Crystal  Case  Functional  Remark  Result
SiMe3(OMe) adsorbed on bare Ru(0001)  coverage 0.99 per nm², intact  vdW-DF2  the same calculation in r2SCAN+rVV10 missed its lab check  ΔE_ads (negative means binding) -0.54 eV
SiH3 adsorbate on NH2/NH-terminated β-Si3N4(0001) (6.0 NH2 nm⁻², 6.0 NH nm⁻²)  coverage 0.67 per nm², intact  rev-vdW-DF2//r²SCAN+rVV10  not checked against measurements  ΔE_ads (negative means binding) -0.21 eV
HBr on W(110) with one threefold-hollow O per two surface W atoms in a (2×1) arrangement  coverage 0.88 per nm², intact  rev-vdW-DF2  not checked against measurements; at best metastable, as a reacted form is lower in r2SCAN+rVV10  ΔE_ads (negative means binding) -0.33 eV
acetylacetone (enol) adsorbed on bare In0.5Ga0.5As(110)  coverage 0.69 per nm², intact  HSE06-D3//r²SCAN+rVV10  the same calculation in r2SCAN+rVV10 missed its lab check; the alloy is an ordered stand-in  ΔE_ads (negative means binding) -1.13 eV
Si(OEt)4 adsorbed on Si(110), with one H on each top Si atom  coverage 0.80 per nm², intact  ωB97M-V//r²SCAN+rVV10  not checked against measurements  ΔE_ads (negative means binding) -0.73 eV
SiMe3F adsorbed on hydroxylated monoclinic HfO2(-111), with 2.3 terminal OH and 2.3 bridging OH per nm²  coverage 0.76 per nm², intact  RPBE-D3//r²SCAN+rVV10  not checked against measurements; at best metastable, as a reacted form is lower in r2SCAN+rVV10  ΔE_ads (negative means binding) -0.81 eV
HBr on the bare CoSi2(111) surface, terminated by a complete Si-Co-Si trilayer  coverage 0.91 per nm², intact  vdW-DF2  not checked against measurements; at best metastable, as a reacted form is lower in r2SCAN+rVV10  ΔE_ads (negative means binding) -0.20 eV
CuI* on Al-terminated θ-CuAl2(001)  -  optB88-vdW//rev-vdW-DF2  the same calculation in rev-vdW-DF2 missed its lab check  binding energy to the surface (negative if bound) -3.18 eV; formation energy (reference species: Cu(s), HI(g), H2(g)) -1.60 eV